{"formula": "YMgTl", "sg": "P-62m, hexagonal", "xc": "r²SCAN", "Y 4d contribution to N(EF) in states per eV per Y atom": 0.21, "Tl 6s contribution to N(EF) in states per eV per Tl atom": 0.001, "Tl 6p contribution to N(EF) in states per eV per Tl atom": 0.062}
{"formula": "KNa3Zn2Ge2", "sg": "Pm, monoclinic", "xc": "r²SCAN", "Zn 3d contribution to N(EF) in states per eV per Zn atom": 0.001, "Ge 4s contribution to N(EF) in states per eV per Ge atom": 0.001, "Ge 4p contribution to N(EF) in states per eV per Ge atom": 0.051}
{"formula": "Mn4Cu2Ga2N", "sg": "P4/mmm, tetragonal", "xc": "r²SCAN", "Mn 3d contribution to N(EF) in states per eV per Mn atom": 0.50, "Cu 3d contribution to N(EF) in states per eV per Cu atom": 0.081, "Ga 4s contribution to N(EF) in states per eV per Ga atom": 0.050, "Ga 4p contribution to N(EF) in states per eV per Ga atom": 0.29, "N 2p contribution to N(EF) in states per eV per N atom": 0.064}
{"formula": "TiNiRuZn", "sg": "Pmmm, orthorhombic", "xc": "r²SCAN", "Ti 3d contribution to N(EF) in states per eV per Ti atom": 0.28, "Ni 3d contribution to N(EF) in states per eV per Ni atom": 0.14, "Ru 4d contribution to N(EF) in states per eV per Ru atom": 0.12, "Zn 3d contribution to N(EF) in states per eV per Zn atom": 0.009}
{"formula": "Y8Bi3SbTe4", "sg": "R-3m, rhombohedral", "xc": "r²SCAN+rVV10", "Te 5p contribution to N(EF) in states per eV per Te atom": 0.070}
{"formula": "CsTi5Te8", "sg": "C2/m, monoclinic", "xc": "r²SCAN+rVV10", "Ti 3d contribution to N(EF) in states per eV per Ti atom": 0.85, "Te 5s contribution to N(EF) in states per eV per Te atom": 0.005, "Te 5p contribution to N(EF) in states per eV per Te atom": 0.10}
{"formula": "LaY12In3", "sg": "P4/mmm", "xc": "r²SCAN", "La 5d contribution to N(EF) in states per eV per La atom": 0.93, "La 4f contribution to N(EF) in states per eV per La atom": 0.11, "Y 4d contribution to N(EF) in states per eV per Y atom": 0.87, "In 5s contribution to N(EF) in states per eV per In atom": 0.013, "In 5p contribution to N(EF) in states per eV per In atom": 0.31}
{"formula": "Cs2PaI8", "sg": "C2/m", "xc": "r²SCAN+rVV10", "Pa 6d contribution to N(EF) in states per eV per Pa atom": 0.00, "Pa 5f contribution to N(EF) in states per eV per Pa atom": 1.53, "I 5p contribution to N(EF) in states per eV per I atom": 0.077}
{"formula": "LaPt2Cu", "sg": "R-3m, rhombohedral", "xc": "r²SCAN", "La 5d contribution to N(EF) in states per eV per La atom": 0.55, "La 4f contribution to N(EF) in states per eV per La atom": 0.068, "Pt 5d contribution to N(EF) in states per eV per Pt atom": 0.19, "Cu 3d contribution to N(EF) in states per eV per Cu atom": 0.12}
{"formula": "Ca2CuZn5", "sg": "Cmcm, orthorhombic", "xc": "r²SCAN", "Ca 3d contribution to N(EF) in states per eV per Ca atom": 0.61, "Cu 3d contribution to N(EF) in states per eV per Cu atom": 0.067, "Zn 3d contribution to N(EF) in states per eV per Zn atom": 0.006}
{"formula": "TbNi9In2", "sg": "P4/mbm, tetragonal", "xc": "r²SCAN", "Tb 5d contribution to N(EF) in states per eV per Tb atom": 0.31, "Ni 3d contribution to N(EF) in states per eV per Ni atom": 0.81, "In 5s contribution to N(EF) in states per eV per In atom": 0.060, "In 5p contribution to N(EF) in states per eV per In atom": 0.25}
{"formula": "LuNiZn4", "sg": "P-6m2", "xc": "r²SCAN", "Lu 5d contribution to N(EF) in states per eV per Lu atom": 1.05, "Lu 4f contribution to N(EF) in states per eV per Lu atom": 0.002, "Ni 3d contribution to N(EF) in states per eV per Ni atom": 0.59, "Zn 3d contribution to N(EF) in states per eV per Zn atom": 0.011}